First-principles data

With r²SCAN, we obtain for substitutional Bi on the Cu site in amorphous Cu₅₀Ta₅₀ (mean over sites) (remark: not checked against measurements; a learned potential made the glass; only 2 sites gave a value) a substitutional energy with respect to bulk bismuth and bulk copper of 1.55 eV. Calculations on Pd in place of one Ru atom 2.3 Å below the Ru(10-11) surface with BEEF-vdW on rescaled rev-vdW-DF2 geometries (remark: the same calculation in rev-vdW-DF2 missed its lab check on pure metals) yield a substitution energy E_sub (Pd on the Ru site, elemental solid reference states) of 0.89 eV and a segregation energy ΔE_seg referenced to a like site 4.4 Å beneath the surface (negative values favour this site) of 0.31 eV. With BEEF-vdW on rescaled rev-vdW-DF2 geometries, we obtain for one Ir atom in Mo(100) (substitutional site, top surface layer) (remark: the same calculation in rev-vdW-DF2 missed its lab check on pure metals) a substitution energy E_sub (Ir on the Mo site, elemental solid reference states) of -1.08 eV and a segregation energy ΔE_seg referenced to a like site 4.6 Å beneath the surface (negative values favour this site) of -1.17 eV. Calculations on P in place of one Ti atom 4.2 Å below the TiN(100) surface with BEEF-vdW on rescaled rev-vdW-DF2 geometries (remark: the same calculation in rev-vdW-DF2 missed its lab check on pure metals) yield a P-on-Ti defect formation energy E_f (chemical potentials: gas-phase PH₃ − 3/2 H₂ for P, elemental solid for Ti) of 5.62 eV. With r2SCAN+rVV10 on rescaled rev-vdW-DF2 geometries, we obtain for substitutional Sb at a lattice site 2.0 Å below the ferromagnetic Ni(111) surface (remark: the same calculation in rev-vdW-DF2 missed its lab check on pure metals) a substitution energy of Sb for Ni (Sb referenced to gas-phase SbH₃ minus 3/2 H₂, Ni to ferromagnetic bulk Ni) of -1.11 eV and a segregation energy ΔE_seg referenced to a like site 4.0 Å beneath the surface (negative values favour this site) of 0.10 eV. With r2SCAN+rVV10 on rescaled rev-vdW-DF2 geometries, we obtain for one hydrogen atom incorporated on the ruthenium sublattice of RuAl at 4.2 Å below the Al/Ru-terminated (110) face (H sits at the side of the vacancy, whose formation is included) (remark: the same calculation in rev-vdW-DF2 missed its lab check on pure metals; the slab may have a lower magnetic state) an E_f(H_Ru) with μ_H = ½ E(H₂, g) and μ_Ru from bulk Ru of 1.70 eV. Calculations on one germanium atom incorporated on the silicon sublattice of ScSi at 2.1 Å below the scandium-terminated (010) face (axes c < a < b) with RPBE on rescaled rev-vdW-DF2 geometries (remark: the same calculation in rev-vdW-DF2 missed its lab check on pure metals; run without spin, though it may be magnetic) yield a substitution energy E_sub (Ge on the Si site, elemental solid reference states) of 0.08 eV. With r²SCAN, we obtain for Y on Ta's site in amorphous TaB2 (mean over sites) (remark: not checked against measurements; a learned potential made the glass) a substitutional energy with respect to bulk yttrium and bulk tantalum of 0.47 eV. With BEEF-vdW on rescaled rev-vdW-DF2 geometries, we obtain for Pd in place of one Ta atom 4.0 Å below the Al-terminated Al3Ta(110) surface (remark: the same calculation in rev-vdW-DF2 missed its lab check on pure metals) a substitution energy E_sub (Pd on the Ta site, elemental solid reference states) of 0.07 eV. With r2SCAN+rVV10 on rescaled rev-vdW-DF2 geometries, we obtain for one platinum atom incorporated on the titanium sublattice of Ti₅Si₃ at 3.8 Å below the Si/Ti-terminated (0001) face (remark: the same calculation in rev-vdW-DF2 missed its lab check on pure metals; the slab may have a lower magnetic state) a substitution energy E_sub (Pt on the Ti site, elemental solid reference states) of 0.13 eV. With RPBE on rescaled rev-vdW-DF2 geometries, we obtain for one H atom replacing one Al atom 1.1 Å under the Al-terminated (110) face of Al₃Ti (H sits at the side of the vacancy, whose formation is included) (remark: the same calculation in rev-vdW-DF2 missed its lab check on pure metals) an E_f(H_Al) with μ_H = ½ E(H₂, g) and μ_Al from bulk Al of 1.82 eV and a segregation energy ΔE_seg referenced to a like site 4.0 Å beneath the surface (negative values favour this site) of -0.22 eV. Calculations on one substitutional sulfur atom on the molybdenum sublattice 1.7 Å below the hexagonal MoSi₂(101̄1) surface terminated by silicon (S relaxes off the site) with r2SCAN+rVV10 on rescaled rev-vdW-DF2 geometries (remark: the same calculation in rev-vdW-DF2 missed its lab check on pure metals; metastable, as the impurity lies lower away from the site) yield a S_Mo defect formation energy with chemical potentials from gas-phase H₂S minus H₂ for S and the elemental solid for Mo of 1.46 eV and a segregation energy ΔE_seg referenced to a like site 4.6 Å beneath the surface (negative values favour this site) of -2.89 eV.